{"compound": "amorphous HfO2 with 6.7 F per nm²", "system": "surface Hf atom (bonded to 5 O and F; 4.0 Å below the adsorbate-free surface's top heavy atom) beside reacted SiCl4 (split into Cl3Si (on O) and Cl (on Hf)), coverage 0.84 per nm²", "method": "HSE06 ΔSCF on r²SCAN+rVV10 geometries", "remark": "its lab check passed, but had no case like this; one small patch, and a learned potential made the glass; the surface is metastable, as it has a lower form; other products may be lower; less sure for a transition metal in a compound", "core-level Hf 4f7/2 binding-energy shift (relative to the substrate's own line) [eV]": 0.69}